Calculated properties

Ga vacancy with added 3 H near the interface of amorphous SiO2 on amorphous InGaZnO4 (model 2), in the amorphous InGaZnO₄, 2.4 Å away from interface 1
functional: r2SCAN
remark: one site in one model; a metastable level in HSE06; the glass itself may hold the carrier; includes a wider rearrangement of the stack; an unsure charge correction; the same calculation in HSE06 missed its lab check
transition level above valence band of amorphous InGaZnO4 (+4/+3): 0.44 eV
transition level above valence band of amorphous InGaZnO4 (+3/+2): 0.04 eV